[Pt(C<sub>5</sub>H<sub>7</sub>O<sub>2</sub>)(OH)(H<sub>2</sub>O)](aq) (square planar, singlet, ligand bound by 2 carbonyl O; ligand, in any protonation state: acetylacetonate) was studied in B3LYP-D4/C-PCM with no outer waters (remark: a structure keeps a stray imaginary mode), where its shortest bond length from Pt to the ligand's carbonyl O equals 1.980 Å, its longest bond length from Pt to the ligand's carbonyl O equals 2.021 Å, its Pt–OH distance equals 2.005 Å and its Pt–O<sub>w</sub> bond distance equals 2.087 Å.